Calculated properties

Within r²SCAN, V2CH in P3m1 is found to have a volume per atom of 8.8 Å^3/atom.